* monoclinic (P21/c) Hf0.5Zr0.5O2 with Al on 6.25% of the cation sites and Cl on 3.12% of the anion sites, stress-free, one quasi-random Hf15Zr15Al2O62Cl2 cell: DFT-LDA (remark: not checked against measurements) energy relative to the polar o-phase (Pca2_1) -42.4 meV per formula unit
* tetragonal (P42/nmc) Hf0.5Zr0.5O2 with Eu on 18.8% of the cation sites and compensating vacancies on 4.69% of the O sites, stress-free, one quasi-random Hf13Zr13Eu6O61 cell: r2SCAN+rVV10 (remark: this method missed its lab check; the polar phase is strongly distorted; a more distorted form of the stress-free polar phase is lower; the tetragonal cell is distorted, and is tetragonal only on average; nearer to cubic than to tetragonal) energy relative to the polar o-phase (Pca2_1) -86.9 meV per formula unit
* non-polar orthorhombic Hf$_{0.75}$Zr$_{0.25}$O$_2$ (space group Pbcn) doped with 3.12 cat.% Ti, no applied stress, one SQS realization with cell contents Hf$_{23}$Zr$_8$TiO$_{64}$: HSE06 on r2SCAN+rVV10 geometries (remark: not checked against measurements) energy relative to the polar o-phase (Pca2_1) -2.9 meV per formula unit
* Hf$_{0.75}$Zr$_{0.25}$O$_2$ in the orthorhombic Pbcn structure with 6.25% La on the cation sublattice and 1.56% charge-compensating vacancies on the O sublattice, no applied stress, one SQS realization with cell contents Hf$_{23}$Zr$_7$La$_2$O$_{63}$: r2SCAN+rVV10 (remark: not checked against measurements) energy relative to the polar o-phase (Pca2_1) 87.0 meV per formula unit
* Hf$_{0.5}$Zr$_{0.5}$O$_2$ in the tetragonal P42/nmc phase with 6.25% lanthanum and 6.25% phosphorus substitution on the cation sublattice, no applied stress, one SQS realization with cell contents Hf$_{14}$Zr$_{14}$La$_2$P$_2$O$_{64}$: DFT (PBEsol) (remark: the same calculation in r2SCAN+rVV10 missed its lab check; the polar phase is strongly distorted; a more distorted form of the stress-free polar phase is lower; the tetragonal cell is distorted, and is tetragonal only on average) energy relative to the polar o-phase (Pca2_1) -113.9 meV per formula unit
* vacancy-compensated C-doped ZrO$_2$ in the antipolar Pbca phase (anion sites 3.12% C, O sites 3.12% vacant), unstrained Zr$_{32}$C$_2$O$_{60}$ supercell: HSE06 on r2SCAN+rVV10 geometries (remark: not checked against measurements) energy relative to the polar o-phase (Pca2_1) -1.7 meV per formula unit
* HfO$_2$ in the antipolar Pbca structure, dual-substituted on the cation sublattice with 9.38% Y and 9.38% V, no applied stress, one SQS realization with cell contents Hf$_{26}$Y$_3$V$_3$O$_{64}$: r2SCAN+rVV10 (remark: not checked against measurements) energy relative to the polar o-phase (Pca2_1) 9.9 meV per formula unit
* non-polar orthorhombic (Pbcn) Hf0.5Zr0.5O2 with Al on 6.25% of the cation sites and F on 3.12% of the anion sites, stress-free, one quasi-random Hf15Zr15Al2O62F2 cell: r2SCAN+rVV10 (remark: not checked against measurements) energy relative to the polar o-phase (Pca2_1) 56.6 meV per formula unit
* monoclinic (P21/c) ZrO2 with La on 6.25% of the cation sites, Sc on 6.25% of the cation sites and compensating vacancies on 3.12% of the O sites, stress-free, one quasi-random Zr28La2Sc2O62 cell: DFT (PBEsol) (remark: not checked against measurements; a more distorted form of the stress-free polar phase is lower) energy relative to the polar o-phase (Pca2_1) -32.2 meV per formula unit
* (La, P) co-doped monoclinic Hf$_{0.5}$Zr$_{0.5}$O$_2$ (P21/c) with 3.12% La and 3.12% P on the cation sites, no applied stress, one SQS realization with cell contents Hf$_{15}$Zr$_{15}$LaPO$_{64}$: r2SCAN+rVV10 (remark: not checked against measurements) energy relative to the polar o-phase (Pca2_1) -14.5 meV per formula unit
* antipolar orthorhombic Pbca Hf$_{0.25}$Zr$_{0.75}$O$_2$ with a magnesium cation fraction of 6.25% and a compensating oxygen-vacancy concentration of 3.12% of O sites, no applied stress, one SQS realization with cell contents Zr$_{23}$Hf$_7$Mg$_2$O$_{62}$: DFT-LDA (remark: not checked against measurements) energy relative to the polar o-phase (Pca2_1) -12.0 meV per formula unit
* La-doped m-Hf$_{0.25}$Zr$_{0.75}$O$_2$ (P21/c), 6.25 cat% La, with 1.56% compensating O vacancies, no applied stress, one SQS realization with cell contents Zr$_{23}$Hf$_7$La$_2$O$_{63}$: DFT (PBEsol) (remark: not checked against measurements) energy relative to the polar o-phase (Pca2_1) -28.7 meV per formula unit
* ZrO$_2$ in the tetragonal P42/nmc phase with 6.25% yttrium and 3.12% molybdenum substitution on the cation sublattice, no applied stress, one SQS realization with cell contents Zr$_{29}$Y$_2$MoO$_{64}$: r2SCAN meta-GGA (remark: the same calculation in r2SCAN+rVV10 missed its lab check) energy relative to the polar o-phase (Pca2_1) 3.2 meV per formula unit
* (Mg, Ta) co-doped monoclinic Hf$_{0.5}$Zr$_{0.5}$O$_2$ (P21/c) with 6.25% Mg and 12.5% Ta on the cation sites, no applied stress, one SQS realization with cell contents Hf$_{13}$Zr$_{13}$Ta$_4$Mg$_2$O$_{64}$: DFT-LDA (remark: not checked against measurements) energy relative to the polar o-phase (Pca2_1) -56.3 meV per formula unit
* Hf$_{0.5}$Zr$_{0.5}$O$_2$ in the antipolar Pbca structure, dual-substituted on the cation sublattice with 3.12% Si and 3.12% Ce, no applied stress, one SQS realization with cell contents Hf$_{15}$Zr$_{15}$SiCeO$_{64}$: DFT (PBEsol) (remark: not checked against measurements) energy relative to the polar o-phase (Pca2_1) 4.7 meV per formula unit
* tetragonal (P42/nmc) ZrO2 with Sc on 6.25% of the cation sites and Mo on 3.12% of the cation sites, stress-free, one quasi-random Zr29Sc2MoO64 cell: r2SCAN meta-GGA (remark: the same calculation in r2SCAN+rVV10 missed its lab check) energy relative to the polar o-phase (Pca2_1) 17.4 meV per formula unit